{"compound": "Cu3VSe4", "space_group": "P-43m", "method": "PBEsol", "directionally averaged hole effective mass (harmonic mean) [mₑ]": 0.556}
{"compound": "tetragonal InAl2Sb3", "space_group": "#119", "method": "PBE", "directionally averaged hole effective mass (harmonic mean) [mₑ]": 0.100}
{"compound": "cubic HfPtSi", "space_group": "#216", "system": "-1.2% isotropic strain within the (001) plane", "method": "vdW-DF-C09", "directionally averaged hole effective mass (harmonic mean) [mₑ]": 0.451, "energy difference ΔE with respect to the unstrained lattice [meV/atom]": 3.829, "average in-plane stress (tensile positive) [GPa]": -2.741}
{"compound": "brucite-type ZnH2O2", "method": "PBE", "remark": "doubtful", "directionally averaged hole effective mass (harmonic mean) [mₑ]": 1.245}
{"compound": "omeiite (OsAs2)", "method": "PBE", "directionally averaged hole effective mass (harmonic mean) [mₑ]": 1.115}
{"compound": "rhombohedral K4ZnAs2", "space_group": "#166", "system": "0.5 GPa", "method": "PBEsol", "remark": "doubtful", "directionally averaged hole effective mass (harmonic mean) [mₑ]": 2.149}
{"compound": "rhombohedral ZnSiN2", "space_group": "#160", "method": "PBE", "directionally averaged hole effective mass (harmonic mean) [mₑ]": 0.597}
{"compound": "cubic Au2S", "space_group": "#224", "system": "1 GPa", "method": "r2SCAN", "directionally averaged hole effective mass (harmonic mean) [mₑ]": 0.469}